Simulation summary

compound; space group; case; method; remark; substitution energy [eV]
hexagonal mercury sulfide; No. 186; F at the S position (FS) (site 1 of 3), site fraction 1/18; PBEsol; -; -1.01
trigonal MoTaS₃Se; No. 156; I at the S position (IS) (site 1 of 3), site fraction 1/12; r2SCAN; doubtful: it includes the strain energy of another functional's geometry; 0.52
orthorhombic GeS; Pnma; N substituting for S, 1 in 16; rev-vdW-DF2; -; 2.07
cubic palladium silicide; No. 225; Au at the Pd position (AuPd), site fraction 1/16; AM05; doubtful: it includes the strain energy of another functional's geometry; 1.18
tetragonal AlGa₃Sb₂As₂; No. 115; Zn at the Al position (ZnAl), site fraction 1/4; PBEsol+D3(BJ); doubtful: it includes the strain energy of another functional's geometry; 0.71
rhombohedral ordered Ga₀.₈Al₀.₂N; No. 160; Cd at the Ga position (CdGa) (site 2 of 4), site fraction 1/16; PBEsol; -; 3.85
trigonal ordered Mg₀.₅Cd₀.₅S; No. 156; Te at the S position (TeS) (next to 1 Cd and 3 Mg), site fraction 1/18; PET-OMat-S (machine-learned potential); -; 1.09
rhombohedral ordered In₀.₅Ga₀.₅N; No. 160; O at the N position (ON) (next to 1 Ga and 3 In), site fraction 1/14; MACE-MPA-0 (machine-learned potential); -; -2.92
Nb₂CAs MAX phase; No. 194; P at the As position (PAs), site fraction 1/8; PBEsol; -; -0.53
rocksalt lanthanum monoxide; -; F at the O position (FO), site fraction 1/16; PBE; doubtful: it includes the strain energy of another functional's geometry; 1.00
rhombohedral strontium titanate; No. 160; In at the Ti position (InTi), site fraction 1/7; PBE; -; 7.12
monoclinic PdTi₂ZrSi₄; No. 6; Co at the Pd position (CoPd), site fraction 1/4; r2SCAN; doubtful: it includes the strain energy of another functional's geometry; 0.37